Computed values

* tungsten [#223], interstitial sulfur diffusion, H2S and H2 partial pressures of 1 bar each, dilute-solution approximation, compound formation neglected: r2SCAN + harmonic transition-state theory (remark: not checked against measurements) log10 P (permeability in atoms/m/s, T = 100 °C) -48.7, log10 P (permeability in atoms/m/s, T = 400 °C) -18.2, log10 P (permeability in atoms/m/s, T = 800 °C) -4.0
* ditantalum nitride [#162], interstitial boron diffusion, B replacing N at rest, the N atom expelled, fastest in-plane direction of (001), 1 bar B2H6 + 1 bar H2, ideal dilute solution, no compound phase: r2SCAN+rVV10 + harmonic transition-state theory on rescaled r2SCAN geometries and vibrations (remark: not checked against measurements; the lowest interstitial has a host atom off its site, which may take a high barrier to reach; in the undisturbed crystal it would dissolve less, bind to vacancies more strongly and perhaps move faster; reaching this path from the most stable site may cost more; beyond the dilute limit, so only a formal value) log10 P (permeability in atoms/m/s, T = 100 °C) -12.7, log10 P (permeability in atoms/m/s, T = 400 °C) 5.1, log10 P (permeability in atoms/m/s, T = 800 °C) 13.5